Calculated properties

| Crystal | Symmetry | Case | Method | Result |
|---|---|---|---|---|
| LaYC2I2 | Cm | +3.6% biaxial strain in the (001) plane, other dimensions held | PBE+D3(BJ) | electronic density of states near the Fermi level (within about 0.2 eV) 0.312 states/eV per atom; E(ε) − E(0) 15.66 meV/atom; average in-plane stress (tensile positive) 2.819 GPa |
| ordered Hf<sub>0.5</sub>Ti<sub>0.5</sub>Si<sub>2</sub> | F222 | - | PBEsol | electronic density of states near the Fermi level (within about 0.2 eV) 0.346 states/eV per atom |